We ran CCSD(T)//ωB97X-D3(BJ) on the gas-phase proton-transfer reaction AlCl2F + HCl → AlCl3 + HF and found that its H(products) − H(reactants) at 298 K is 26.6 kJ/mol. When the gas-phase abstraction Ru(MeCp)2 + CH3 → Ru(cyclo[C(CH2)CHCHCHCH])(MeCp) + CH4 is calculated with r2SCAN-D4//ωB97X-D3(BJ) (remark: the same calculation in ωB97M-V missed its lab check on transition metals' reaction enthalpies), the H(products) − H(reactants) at 298 K is -55.4 kJ/mol. We ran PBE0-D3(BJ)//ωB97X-D3(BJ) on the gas-phase proton-transfer reaction SiHI(CH3)2 + HI → SiHI2CH3 + CH4 and found that its H(products) − H(reactants) at 298 K is -79.5 kJ/mol. We ran r2SCAN-D4//ωB97X-D3(BJ) on the gas-phase Rh(hfac)(CO)2 + CH3OH oxidative addition yielding RhH(CH3O)(hfac)(CO)2 (hfac: hexafluoroacetylacetonate) (remark: the same calculation in ωB97M-V missed its lab check on transition metals' reaction enthalpies; a species has a lower, rearranged form) and found that its H(products) − H(reactants) at 298 K is 71.0 kJ/mol. When the gas-phase reaction of Ru(CH2CHCH2)2 with CH3CH2I giving the oxidative-addition product Ru(CH2CHCH2)2(C2H5)I is calculated with PBE0-D3(BJ)//ωB97X-D3(BJ) (remark: the same calculation in ωB97M-V missed its lab check on transition metals' reaction enthalpies; the path may end in a higher isomer of the product), the H(products) − H(reactants) at 298 K is -159.0 kJ/mol. When the gas-phase oxidative addition Rh(MeCp) + GeH4 → RhH(GeH3)(MeCp) is calculated with PBE0-D3(BJ)//ωB97X-D3(BJ) (remark: the same calculation in ωB97M-V missed its lab check on transition metals' reaction enthalpies; a species has a lower, rearranged form; a species has a lower isomer), the H(products) − H(reactants) at 298 K is -175.6 kJ/mol. We ran ωB97M-V//ωB97X-D3(BJ) on the gas-phase protolysis SiCl(CH3)3 + CH3CH2OH → Si(CH3)3(OCH2CH3) + HCl and found that its H(products) − H(reactants) at 298 K is 4.3 kJ/mol, its Gibbs free energy of reaction at 100 °C and 1 bar is 10.5 kJ/mol, its Gibbs free energy of reaction at 200 °C and 1 bar is 12.9 kJ/mol, its Gibbs free energy of reaction at 300 °C and 1 bar is 15.4 kJ/mol and its Gibbs free energy of reaction at 400 °C and 1 bar is 17.8 kJ/mol. We ran ωB97M-V//ωB97X-D3(BJ) on the protonolysis reaction InF3 + (CH3)2NNH2 → In(CH3N(CH3)NH)F2 + HF in the gas phase and found that its H(products) − H(reactants) at 298 K is 14.3 kJ/mol, its Gibbs free energy of reaction at 100 °C and 1 bar is 22.2 kJ/mol, its Gibbs free energy of reaction at 200 °C and 1 bar is 25.0 kJ/mol, its Gibbs free energy of reaction at 300 °C and 1 bar is 27.7 kJ/mol and its Gibbs free energy of reaction at 400 °C and 1 bar is 30.4 kJ/mol. We ran ωB97M-V//ωB97X-D3(BJ) on the gas-phase proton-transfer reaction SiCl4 + CH3CH2OH → SiCl3OCH2CH3 + HCl and found that its H(products) − H(reactants) at 298 K is -32.6 kJ/mol, its Gibbs free energy of reaction at 100 °C and 1 bar is -29.7 kJ/mol, its Gibbs free energy of reaction at 200 °C and 1 bar is -28.1 kJ/mol, its Gibbs free energy of reaction at 300 °C and 1 bar is -26.5 kJ/mol and its Gibbs free energy of reaction at 400 °C and 1 bar is -24.9 kJ/mol. We ran PW6B95-D3(BJ)//ωB97X-D3(BJ) on the gas-phase reaction Hf(CH3O)(MeCp)2(CH3) + B(OH)(OSiH3)2 → Hf(OB(OSiH3)2)(CH3O)(MeCp)2 + CH4 (second reactant: a molecular model of boron's hydroxyl; surface modeled: silica) (remark: not checked against measurements) and found that its H(products) − H(reactants) at 298 K is -184.1 kJ/mol. When the gas-phase ligand exchange MoCp2Cl2 + BH3 → MoHCp2Cl + BH2Cl is calculated with PBE0-D3(BJ)//ωB97X-D3(BJ) (remark: not checked against measurements), the H(products) − H(reactants) at 298 K is -60.2 kJ/mol. When the gas-phase reaction of IrH(CO)3 with SiH2Cl2 giving the oxidative-addition product IrH(SiH2Cl)Cl(CO)3 is calculated with ωB97M-V//ωB97X-D3(BJ) (remark: this method missed its lab check on transition metals' reaction enthalpies), the H(products) − H(reactants) at 298 K is -47.9 kJ/mol, the Gibbs free energy of reaction at 100 °C and 1 bar is 16.8 kJ/mol, the Gibbs free energy of reaction at 200 °C and 1 bar is 34.9 kJ/mol, the Gibbs free energy of reaction at 300 °C and 1 bar is 53.0 kJ/mol and the Gibbs free energy of reaction at 400 °C and 1 bar is 71.0 kJ/mol.